First-principles data

PBEsol on HSE06 geometries predicts that a Se<sub>O</sub> center in monoclinic HfO<sub>2</sub> [P2<sub>1</sub>/c, monoclinic] (charge -1, spin 1/2, on the O site with 3 Hf at a mean 2.08 Å, about C1 symmetry, nucleus: Hf with 7 O at 2.05 to 2.24 Å, 3.48 Å from the atom with the most spin) has a Voronoi spin population of the atom of 0.017 electrons.